First-principles data

With DFT (r2SCAN), we obtain for an O atom (bonded to 1 In and 2 Ga; 3.34 Å from the defect) at an O vacancy (charge 0; the missing O was bonded to 1 In and 3 Ga; nearest metals Ga at 1.6 Å, Ga at 1.7 Å, Ga at 2.3 Å, In at 2.7 Å and Ga at 3.2 Å) in amorphous In-Ga-O with In:Ga = 1:2 (remark: not checked against measurements; a learned potential made the glass; with the core hole its sign may differ) an initial-state ΔBE(O 1s) vs. the O mean in the defect-free film of 0.21 eV and an O 1s binding energy shift without final-state effects, relative to the same atom in the absence of the defect of 0.12 eV.
With PBE0-D3(BJ)//ωB97X-D3(BJ), we obtain for the gas-phase formation of Ti(CH3O)2F2 and HF from Ti(CH3O)F3 and CH3OH by protonolysis (remark: the same calculation in ωB97M-V missed its lab check on transition metals' reaction enthalpies) an enthalpy change of the reaction at 298 K of 29.6 kJ/mol.
With a collision-limit estimate on CCSD(T)//PBE0-D3(BJ), we obtain for the gas-phase reaction HfH(OMe)3 → Hf(OMe)3 + H (remark: not checked against measurements) an upper limit of log10 k∞ (k∞ in s⁻¹) at 200 °C of -19.6, an upper limit of log10 k∞ (k∞ in s⁻¹) at 300 °C of -13.1 and an upper limit of log10 k∞ (k∞ in s⁻¹) at 400 °C of -8.6.
Calculations on an unsupported (110) film with a thickness of 0.47 nm, made of TaN in Fm-3m, cubic (3-layer slab) with PBEsol on rescaled r²SCAN geometries (remark: functionals differ widely on its moments) yield a maximum atomic magnetic moment of 0.00 μB.
With ωB97M-V/SMD//B3LYP-D4, we obtain for the aqueous oxidation of the Ge-Ge bond of Ge(OH)2F-GeH3 (a cluster model of germanium) by HO2⁻ (3 further explicit waters, etchant at 1 mol/L, multistep oxidation) (remark: this method missed its lab check; the change with temperature is unreliable; probably too high, as this functional overestimates saddles with a long O-O bond; ωB97M-V's barriers for Ge and SiGe are far above those from measured etch rates) an effective activation Gibbs energy at 80 °C (maximum rise above the lowest preceding minimum, reactants included) of 82.1 kJ/mol and a log₁₀(k_TST/s⁻¹) per bond (80 °C, [etchant] = 1 M) of 0.7.
Calculations on the band of the C-N stretch of NH bonded to C and Ru (mixed with the bend of CH bonded to two C and Ru; one mode per cell) at the reacting site after the step aniline → NHPh* + H* (aniline dissociates at a bond to H) on adsorbate-free Ru(0001) (1.0 nm² per periodic cell) with r²SCAN+rVV10 (remark: the product may have lower forms) yield a relative weight of the specified vibration in the band of 53 %.
Calculations on the v_N–Ga_Al center in wurtzite AlN (charge -2, spin 1/2, about Cs symmetry, nucleus: N with 4 Al at 1.86 to 1.94 Å, 3.55 Å from the atom with the most spin, mean of 2 alike) with r²SCAN on HSE06 geometries (remark: in a test radical the isotropic part was over 25% off the all-electron value) yield a ¹⁴N isotropic hyperfine coupling constant of 28.0 MHz and a ¹⁴N anisotropic hyperfine constant b (A∥ = a + 2b) of 2.39 MHz.
With r²SCAN+rVV10, we obtain for the band of the Si-Si stretch of SiH2 bonded to two Si (mixed with the Si-Si stretch of SiH3 bonded to Si; one mode per cell) at the reacting site after the step Si2H6(g) → Si2H5* + H* (at the two atoms of one dimer (bare Si and bare Si)) on clean Si0.5Ge0.5(001)-(2×1) surface (2.5 nm² per periodic cell) (remark: not checked against measurements; the product may have lower forms) an IR intensity per cell with the field normal to the surface of 0.2 km/mol.
Calculations on gaseous GeCl3(OAc) (name: (acetato)trichlorogermane) with binary-encounter-Bethe (BEB) theory on G0W0 levels//ωB97X-D3(BJ) (remark: not checked against measurements) yield a total electron ionization cross section at 12 eV of 0.0516 Å², a total electron ionization cross section at 15 eV of 1.81 Å², a total electron ionization cross section at 20 eV of 6.27 Å², a total electron ionization cross section at 30 eV of 12.9 Å², a total electron ionization cross section at 50 eV of 18.6 Å² and a total electron ionization cross section at 70 eV of 19.9 Å².
With r²SCAN-D4/SMD//B3LYP-D4, we obtain for the Sc-N bond-breaking step in wet etching of ScN (modeled by the ScCl2(H2O)-NHSc(OH)2(H2O) cluster) by liquid water (+3 explicit H2O, pure H2O, hydrolysis) (remark: this method missed its lab check; the change with temperature is unreliable; the metal has fewer neighbors than in many solids, so may react far more easily than its film; the metal may hold too few waters; ωB97M-V's barriers on metals are below measured ones; forms with a further bridge, which can be much lower, were left out) a base-10 logarithm of the per-bond Eyring rate (s⁻¹) in neat water at 80 °C of 4.8 and a base-10 logarithm of the per-bond Eyring rate (s⁻¹) in neat water at 160 °C of 6.2.
With LDA on r²SCAN+rVV10 geometries, we obtain for (0001)-oriented wurtzite Al0.67Sc0.33N between short-circuited titanium-terminated TiN(111) electrodes (8 cation planes thick, ordered alloy with zigzag chains of the rarer cation, rock-salt TiN strained to fit the film, abrupt single-domain model, with 1/3 H added for each outermost cation at its top interface) (remark: not checked against measurements; the electrode is strained by up to 5.6%; such voltages were far off in lab checks, mostly with the wrong sign) a built-in voltage (ΦBn,top − ΦBn,bottom)/q at D = 0 of -0.10 V.
With DFT (r2SCAN), we obtain for an In atom (bonded to 5 O; 3.28 Å from the defect) at an O vacancy (charge 0; the missing O was bonded to 1 In, 1 Ga and 1 Zn; nearest metals In at 1.8 Å, Ga at 2.0 Å, Zn at 2.2 Å, In at 3.3 Å and In at 3.5 Å) in amorphous indium gallium zinc oxide with an atomic ratio of In:Ga:Zn = 2:3:1 (remark: such values missed their lab check, which had only other elements; a learned potential made the glass; includes a lasting rearrangement of the glass; the sign means little, as η is near 1) a quadrupole coupling constant C_Q of ¹¹⁵In of -127 MHz and a η (EFG) of 0.93.
Calculations on a Ga atom (in a molecule with no bond to the surface; bonded to 3 C) of intact adsorbed GaEt3 on clean Si-Co-Si trilayer-terminated CoSi2(111) (at a coverage of 0.91/nm²) with RPBE ΔSCF on r²SCAN+rVV10 geometries (remark: its lab check passed, but had no case like this; its calibration, in a metal, may not carry over; at best metastable, as a reacted form is lower; a charge-transfer final state, so the main line may lie higher) yield a Ga 2p3/2 core-level binding energy relative to EF (calibrated against one experimental peak) of 1115.10 eV.
Calculations on the point defect Ta_Hf in ordered Hf0.5Zr0.5O2 in Pc, monoclinic (polar orthorhombic phase, Hf and Zr in alternate (001) planes, charge 0, spin 1/2, about C1 symmetry, nucleus: Zr with 7 O at 2.04 to 2.26 Å, 3.46 Å from the atom with the most spin) with DD-PBE0 on HSE06 geometries yield an atomic spin population (Voronoi partitioning) of 0.009 electrons.
With r²SCAN-D4/SMD//B3LYP-D4, we obtain for Hf-O bond cleavage in the Hf(OH)3-OAl(OH)2(H2O) cluster model of doped or mixed HfO2 by HCl in aqueous solution (extra explicit H2O: 3, etchant: 1 mol/L, preassociated, pathway: direct, no adduct) (remark: this method missed its lab check; the change with temperature is unreliable; the metal has fewer neighbors than in many solids, so may react far more easily than its film; the metal may hold too few waters; ωB97M-V's barriers on metals are below measured ones; forms with a further bridge, which can be much lower, were left out) a log10(k_Eyring/s⁻¹) per bond at 80 °C with 1 mol/L pre-associated etchant of 4.7.
Calculations on a surface Rh atom (bonded to H and 9 Rh, and to N of the adsorbate; 0.1 Å above the adsorbate-free surface's top heavy atom) beside the adsorbed product of the step NH2* → NH* + H* (earlier: NH2 is adsorbed alone) on adsorbate-free Rh(111) (at a coverage of 1.01/nm²) with PBEsol ΔSCF on r²SCAN+rVV10 geometries (remark: the product may have lower forms) yield a Rh 3d5/2 core-level binding energy relative to EF (calibrated against one experimental peak) of 307.15 eV and a Rh 3d5/2 CLS relative to the substrate component of -0.07 eV.